Computed values

## monoclinic (P21/c) ZrO2 with Ce on 6.25% of the cation sites, clamped to the polar phase's (111) plane at +3% biaxial strain, in its own lowest orientation, one quasi-random Zr30Ce2O64 cell
r²SCAN+rVV10 results
cell volume per cation: 34.87 Å3
half the trace of the in-plane stress tensor (tensile positive): 1.1 GPa

## vacant oxygen site near the boundary between the Al2O3 overlayer and arsenic-terminated In0.5Ga0.5As(001), 5.2 Å into the amorphous Al2O3 from interface 1, the upper As-terminated (001) face of In0.5Ga0.5As against Al2O3, total charge +1, reaction: H in the O vacancy → the vacancy + H on a nearby anion
HSE06 hybrid DFT results
remark: one path at one site in one model; the products have a lower arrangement; not checked against measurements
energy of the transition state relative to the final state: 0.21 eV
energy change of the reaction (products minus reactants): 2.94 eV

## gas-phase dissociative ionization e⁻ + InH3(py) → InH3⁺ (as loosely held pieces) + pyridine + 2 e⁻, py: pyridine
ωB97M-V//ωB97X-D3(BJ) results
remark: not checked against measurements
thermochemical threshold at 0 K: 10.46 eV

## amorphous SiO2 with 4.1 OH per nm², reaction O-[C4H12NSi]* + Ru(EtCp)(dmpd) → O-Ru(EtCp)* + [C4H12NSi]dmpd (Ru(EtCp)(dmpd) = (2,4-dimethylpentadienyl)(ethylcyclopentadienyl)ruthenium) at a full inhibitor layer of bis(dimethylamino)dimethylsilane (bound by SiMe2(NMe2)2 + H* → SiC4H12N* + C2H7N; 2.1 per nm²), less one molecule per cell,, 1.45 nm² cell, gas at 10 Pa
transition-state theory on optB88-vdW//r²SCAN+rVV10 results
remark: not checked against measurements; from a constrained structure, not a true saddle; one patch of a glass that a learned potential made; the reference layer relaxed to a lower form; the slab has a lower form; with estimated vibrations
log10 of the first-order rate constant for reaction of the adsorbed species, in s⁻¹, at 250 °C: -21.6

## NiAs-type PdSb, relaxed using the r2SCAN functional
GGA-PBEsol results
ρ₀λ product along a (constant mean free path approximation): 10.0 ×10⁻¹⁶ Ω m²
product of bulk resistivity and electron mean free path for current along c, with constant mean free path: 10.5 ×10⁻¹⁶ Ω m²
resistivity-mean free path product ρλ in the constant-λ approximation (from the orientationally averaged conductivity): 10.2 ×10⁻¹⁶ Ω m²

## wurtzite GaN with La on 8.33% of the cation sites, (0001) film at +3% biaxial strain, one quasi-random Ga44La4N48 cell, uniform polarization reversal through the layered hexagonal structure
DFT-LDA results
remark: the same calculation in r2SCAN+rVV10 missed its lab check; real films switch at far lower fields
forward intrinsic coercive field (maximum-slope estimate from the switching path): 32.3 MV/cm
intrinsic coercive field from the maximum slope of the switching path, backward: 32.0 MV/cm

## gas-phase ligand exchange Si(CH3)3(N(CH3)2) + Si2H6 → SiH(CH3)3 + CH3N(CH3)SiH2SiH3
ωB97X-D3(BJ) results
length of the newly formed Si–H bond in the first product: 1.49 Å
Mayer bond order of the new Si-H bond in the first product: 0.94
Hirshfeld charge of Si in the first product: 0.36 e
Si–N internuclear separation for the new bond in the second-listed product: 1.72 Å
MBO(Si–N) for the new bond in the second product: 1.12
Si Hirshfeld charge (reaction site, product 2): 0.26 e

## thermal ALD of Rh on Rh(211) from [RhCl(PF3)2]2, then Si2H6, doses: 10 Pa for 2 s then 100 Pa for 10 s, with 5 s purges
a mean-field microkinetic model on rev-vdW-DF2 (worse than guessing on published processes) results
remark: this model missed its lab check; every site acts as a step edge in the model; some by-products' volatility is assumed; saturation is unsure, as dense layers rebuild the surface; by-products leave only because the model's crowding weakens their binding; unlimited, CVD-like growth from an endless supply of gas, with solid Rh2Si favoured
net growth per cycle (GPC) of Rh at 100 °C: 43 atoms/nm²
net growth per cycle (GPC) of Rh at 200 °C: 42 atoms/nm²

## monoclinic ZrO2 in P21/c, F on O's site next to interstitial F, in its lowest form at each charge
r2SCAN meta-GGA results
remark: not checked against measurements
relaxation volume ΔV_rel of the 0 charge state: 0.4 Å3
formation energy sensitivity to equibiaxial tensile strain in the (001) plane for the defect with charge 0, ∂E_form/∂ε: 39 meV/%
strain derivative of the defect formation energy under uniaxial tension along [100], charge state 0: 41 meV/%

## Si(001)-(2×1) with all other surface sites capped by H, reaction PH2* + H* → PH* + H2(g) (elimination from an adsorbed fragment; the group's H leaves with the other site's H, and its P atom bonds to that site) at the two atoms of one dimer (Si-PH2 and Si-H), 2.36 nm² supercell
transition-state theory on RPBE//r²SCAN+rVV10 results
remark: not checked against measurements; a spin crossing wasn't calculated
log10[k(400 °C)/s⁻¹]: -2.5
log10[k(600 °C)/s⁻¹]: 1.4
log10[k(800 °C)/s⁻¹]: 3.8
log10[k(1000 °C)/s⁻¹]: 5.5

## SiI2CH2CHCH2 adsorbed on Si-terminated MnP-type RhSi(011) (axes b < a < c)
rev-vdW-DF2 results
remark: some starts fell apart, so it may be short-lived
longest Si-I bond length in the adsorbate: 2.72 Å

## one Mn atom on a free-standing pristine WS2 monolayer with the trigonal prismatic 1H structure
rev-vdW-DF2 on r²SCAN+rVV10 geometries results
remark: the same calculation in r2SCAN+rVV10 missed its lab check
binding energy at the most stable site, relative to the free atom (positive = bound): 0.44 eV
saddle-point energy for permeation relative to the free atom: 1.49 eV

## gas-phase ion-pair formation e⁻ + SnH2Et2 → SnHEt2⁺ + H⁻ + e⁻
r²SCAN-D4//ωB97X-D3(BJ) results
remark: not checked against measurements
thermochemical threshold at 0 K: 9.00 eV

## MoH2Cp adsorbed on Si-terminated Mo3Si(110)
r²SCAN+rVV10//rev-vdW-DF2 results
remark: the same calculation in rev-vdW-DF2 missed its lab check
formation energy referenced to solid Mo and gas-phase CH4 and H2: 4.56 eV

## atomic H adsorbed on Ru(0001) precovered with 7.9 H per nm², 1.02 nm² cell
RPBE//rev-vdW-DF2 results
remark: the same calculation in rev-vdW-DF2 missed its lab check on clean surfaces
formation energy w.r.t. H2 gas: -0.45 eV
shift in adsorption energy vs. the clean surface (positive if weaker): 0.02 eV

## amorphous oxide with a metal composition of In:Ga:Zn = 5:1:3, Ga atom (bonded to 4 O at 1.80 to 1.92 Å), pristine structure from quench run 1
r2SCAN meta-GGA results
remark: such values missed their lab check; a learned potential made the glass
nuclear quadrupole coupling constant C_Q of ⁷¹Ga: -19.1 MHz
asymmetry parameter η of the electric field gradient tensor: 0.32

## reaction MoCp(CO)* → Mo(Cp)* + CO* on Mo(111)
r²SCAN+rVV10//rev-vdW-DF2 results
remark: this method puts whole depositions too far uphill
reaction energy with each species adsorbed separately: -0.53 eV

## amorphous oxide with a metal composition of In:Ga:Zn = 2:1:2, In atom (bonded to 5 O; 3.79 Å from the defect) at interstitial H (charge +1; as a hydroxyl; nearest metals In at 2.5 Å, Ga at 2.7 Å, In at 2.7 Å, In at 2.9 Å and Ga at 2.9 Å)
LAK on r²SCAN geometries results
remark: such values missed their lab check, which had only other elements; a learned potential made the glass
¹¹⁵In NMR quadrupolar coupling parameter C_Q: -155 MHz

## B(SiH3)Cl + Cl⁺ + 2e⁻ channel in the electron ionization of gas-phase B(SiH3)Cl2
PBE0-D3(BJ)//ωB97X-D3(BJ) results
remark: not checked against measurements
thermochemical threshold at 0 K: 17.98 eV

## free pair of neutral lithium and tellurium atoms, lowest electronic state found, interaction energy divided by the bare nuclear Coulomb repulsion
scalar-relativistic r²SCAN results
remark: not checked against measurements
V(r)/[Z₁Z₂e²/(4πε₀r)] at a separation of 0.1 Å: 0.462
V(r)/[Z₁Z₂e²/(4πε₀r)] at a separation of 0.125 Å: 0.399
V(r)/[Z₁Z₂e²/(4πε₀r)] at a separation of 0.15 Å: 0.350
V(r)/[Z₁Z₂e²/(4πε₀r)] at a separation of 0.2 Å: 0.278
V(r)/[Z₁Z₂e²/(4πε₀r)] at a separation of 0.25 Å: 0.222
V(r)/[Z₁Z₂e²/(4πε₀r)] at a separation of 0.3 Å: 0.176

## gaseous HfCl3(StBu)⁻, doublet, anion of: (tert-butanethiolato)trichlorohafnium
ωB97X-D3(BJ) results
shortest Hf–Cl bond length (central atom to ligand): 2.423 Å
longest Hf–Cl distance from the central atom to a ligand: 2.434 Å
Hf–S interatomic distance: 2.434 Å
smallest ∠(Cl–Hf–Cl): 100 deg
max. bond angle Cl-Hf-Cl: 129 deg
smallest Cl–Hf–S bond angle: 101 deg

## β-Ga2O3 (space group C2/m) doped with 1.6×10²¹ cm⁻³ Ta (4.17% substitution on the Ga sublattice), ordered array of neutral impurities, 6 nearest-neighbor O, pure host's r2SCAN lattice, spin-orbit coupling neglected
r2SCAN meta-GGA results
remark: not checked against measurements
mean energy of the minority-spin Ta d level in the conduction band (above the valence band edge): 5.24 eV
bottom of the minority-spin Ta d level in the conduction band (above the valence band edge): 4.95 eV
top of the minority-spin Ta d level in the conduction band (above the valence band edge): 5.57 eV
filling of the minority-spin CB level with Ta d character: 0.0 %
share on Ta of the minority-spin Ta d level in the conduction band: 65 %

## amorphous In-Zn oxide (In:Zn = 1:2), Zn atom (bonded to 4 O; 2.91 Å from the defect) at an O vacancy holding two H (charge +2; as one H on metal and a hydroxyl; the missing O was bonded to 2 In and 2 Zn; nearest metals Zn at 2.0 Å, In at 2.1 Å, In at 2.6 Å, Zn at 3.0 Å and Zn at 3.0 Å)
LAK on r²SCAN geometries results
remark: such values missed their lab check; a learned potential made the glass
⁶⁷Zn C_Q: 26.2 MHz

## amorphous oxide of In and Ga in the atomic ratio 1:1, In atom (with a share of the trapped electrons; neighbours O at 2.10, 2.17, 2.31 and 2.37 Å; nearest metal In at 2.78 Å; 2.68 Å from the defect) at interstitial H (charge -1; as a hydroxyl; nearest metals Ga at 2.5 Å, In at 2.7 Å, Ga at 2.8 Å, In at 3.1 Å and Ga at 3.3 Å)
r2SCAN meta-GGA results
remark: such values missed their lab check, which had only other elements; a learned potential made the glass; it may ionize in a larger cell; metals trap two of the electrons, and in HSE06 such forms are almost never as stable as charge +1; includes a lasting rearrangement of the glass; the sign means little, as η is near 1
¹¹⁵In NMR quadrupolar coupling parameter C_Q: -324 MHz
asymmetry parameter η of the electric field gradient tensor: 0.91

## an isolated pair of neutral K and Tl atoms, lowest electronic state found, the interaction energy over the bare nuclei's repulsion
scalar-relativistic r²SCAN results
remark: not checked against measurements; lacks spin-orbit coupling, which matters here
V(r)/[Z₁Z₂e²/(4πε₀r)] at a separation of 2.8 Å: -1.63e-05
V(r)/[Z₁Z₂e²/(4πε₀r)] at a separation of 3 Å: -5.64e-05

## wurtzite AlN:Zn (12.5% of cation sites) with compensating N vacancies (4.17% of N sites), 0 GPa, Al42Zn6N46 quasirandom supercell, single configuration
DFT-LDA results
remark: the same calculation in HSE06 missed its lab check
computed electronic band gap (counting any defect levels): 1.11 eV

## InMe3 adsorbed on Si0.5Ge0.5(100), with OH on each dimer's Si and H on its Ge, on alternate sides of the row, adsorbed as the whole molecule, 0.82 per square nanometre
r²SCAN+rVV10 results
remark: one random arrangement of the alloy; at best metastable, as a reacted form is lower in r2SCAN+rVV10
shortest In_ads–O_surf bond distance: 2.37 Å
largest change in In-C bond length on adsorption: 0.022 Å

## InGaZnO4 (amorphous), Ga atom (bonded to 5 O; 3.71 Å from the defect) at interstitial H (charge +1; as a hydroxyl; nearest metals Ga at 2.5 Å, Zn at 2.6 Å, Zn at 2.7 Å, In at 2.7 Å and Zn at 3.1 Å)
r2SCAN meta-GGA results
remark: not checked against measurements; a learned potential made the glass; without the cell's charged background, about 0.2 eV higher per unit of positive charge; with the core hole its sign may differ
initial-state gallium 1s core-electron binding energy minus its mean value in the film without defects: 0.11 eV
initial-state Ga 1s core-level binding energy shift relative to the same atom in the defect-free structure: 0.04 eV

## cubic diamond (C), Gd_C
r²SCAN with HSE06 band edges results
remark: not converged with the cell's size; an unsure finite-size correction; the host's gap may be too narrow; this method missed its lab check; 4f levels left out
(+/2+) double donor level above the valence band: 0.42 eV
(+/2+) double donor level below the conduction band: 4.87 eV

## gas-phase reaction [NbH5]2 → 2 NbH5
CCSD(T)//PBE0-D3(BJ) results
remark: not checked against measurements
heat of dissociation at 298 K: 300.2 kJ/mol

## SiO2-covered Si3N4 (model 2), N atom (bonded to 3 Si at 1.72 to 1.93 Å; 1.9 Å from the defect's centre; 1.3 Å into the amorphous Si3N4 from the interface) at a Si dangling bond (backed by three N) (charge -1; 2.3 Å into the amorphous Si3N4 from the interface) in a stack
PBEsol ΔSCF on HSE06 geometries results
remark: atoms' shifts narrowly missed their lab check; one small model of the interface
ΔBE(N 1s) vs. the interior mean of defect-free amorphous Si3N4: -1.06 eV
initial-state contribution to the N 1s core-level shift relative to the mean line position inside defect-free amorphous Si3N4: -0.86 eV
final-state term in ΔEB(N 1s), taking the interior mean of the defect-free amorphous Si3N4 as zero: -0.20 eV

## alpha-Al2O3 in R-3c, Os on Al's site, charge -1, atom: O with 3 Al at 1.79 to 1.93 Å and 1 Os at 2.09 Å, 2.1 Å from the defect
r2SCAN meta-GGA results
ground-state Bader charge of O: -1.56 e
O Bader charge variation ΔQ with respect to the perfect lattice: 0.11 e